r²SCAN+rVV10 run on tetragonal LiAgHgI4 [I-4] finished: VB1–VB2 splitting = 0.00 eV
r²SCAN+rVV10 run on C12H20N6O2 [P-1] finished: VB1–VB2 splitting = 0.29 eV
r²SCAN+rVV10 run on orthorhombic In3AsSe3 [Pmn21] finished: VB1–VB2 splitting = 0.04 eV
r²SCAN+rVV10 run on monoclinic K2MgHf2Se6 [C2/m] finished: VB1–VB2 splitting = 0.00 eV
r²SCAN run on TbMoO4Br [P-1] finished: VB1–VB2 splitting = 0.65 eV
r²SCAN run on orthorhombic TaSbO4 [Cmc21] finished: VB1–VB2 splitting = 0.00 eV
r²SCAN run on α-cadmium monouranate finished: VB1–VB2 splitting = 0.30 eV
r²SCAN run on monoclinic Sr5Si2N6 [C2/c] finished: VB1–VB2 splitting = 0.02 eV
r²SCAN+rVV10 run on CaAuScTe3 [Cmcm] finished: VB1–VB2 splitting = 0.01 eV
r²SCAN+rVV10 run on monoclinic Na3La2SmS6 [C2/m] finished: VB1–VB2 splitting = 0.00 eV
r²SCAN+rVV10 run on monoclinic C11H16O2 [P21] finished: VB1–VB2 splitting = 0.00 eV
r²SCAN+rVV10 run on trigonal CsRbNaAs [P-3m1] finished: VB1–VB2 splitting = 0.00 eV
r²SCAN run on LiCaRhH6 [F-43m] finished: VB1–VB2 splitting = 0.00 eV
r²SCAN run on tetragonal NaErW2O8 [I-4] finished: VB1–VB2 splitting = 0.00 eV
r²SCAN+rVV10 run on triclinic SrAg2PdCl6 [P1] finished: VB1–VB2 splitting = 0.09 eV
r²SCAN run on monoclinic lithium metatantalate [C2/m] finished: VB1–VB2 splitting = 0.13 eV
r²SCAN+rVV10 run on tetragonal Rb5AgPoO2 [P4/mmm] finished: VB1–VB2 splitting = 0.00 eV
r²SCAN+rVV10 run on triclinic C20H17NO [P-1] finished: VB1–VB2 splitting = 0.01 eV
r²SCAN+rVV10 run on trigonal TlPbNdBr6 [P-31c] finished: VB1–VB2 splitting = 0.15 eV
r²SCAN run on Pm2Be2GeO7 [P-421m] finished: VB1–VB2 splitting = 0.00 eV
r²SCAN run on tetragonal sodium tetrafluoridobromate(III) [I4/mcm] finished: VB1–VB2 splitting = 0.00 eV
r²SCAN run on Na3TcO5 [P3121] finished: VB1–VB2 splitting = 0.00 eV
r²SCAN+rVV10 run on tetragonal BaCa2BiAs [P4mm] finished: VB1–VB2 splitting = 0.00 eV
r²SCAN run on Rb3SrZn2F9 [P-3m1] finished: VB1–VB2 splitting = 0.00 eV
r²SCAN run on monoclinic Au3P11 [Cm] finished: VB1–VB2 splitting = 0.43 eV
r²SCAN+rVV10 run on monoclinic Cs2Hg2PdCl8 [C2/m] finished: VB1–VB2 splitting = 0.00 eV
r²SCAN+rVV10 run on monoclinic C10H14AgNO6S [P21] finished: VB1–VB2 splitting = 0.00 eV
r²SCAN+rVV10 run on monoclinic Li3Pb2PaSe6 [C2/m] finished: VB1–VB2 splitting = 0.61 eV
r²SCAN+rVV10 run on C16H14ClNO4 [P-1] finished: VB1–VB2 splitting = 0.00 eV
r²SCAN run on triclinic Ca2(SO3)(SO4) [P-1] finished: VB1–VB2 splitting = 0.06 eV
r²SCAN run on triclinic K4MgW3O12 [P-1] finished: VB1–VB2 splitting = 0.00 eV
r²SCAN+rVV10 run on triclinic C16H15ClN2OS [P-1] finished: VB1–VB2 splitting = 0.17 eV